Simulation summary

[r2SCAN+D3(BJ)] GaAl2As3 (I-4m2), (100) surface, 10.1 Å film: theoretical smallest direct gap = 1.547 eV
[PBEsol] orthorhombic NbO8V3 (Pmm2), N substitutional on O (site 1 of 6), 6.25% N-doped: lattice constant a = 3.866 Å, lattice constant b = 5.987 Å, lattice constant c = 8.502 Å, mean distance from the doped site to its 3 nearest neighbours = 1.867 Å, change in volume per atom = -0.881 %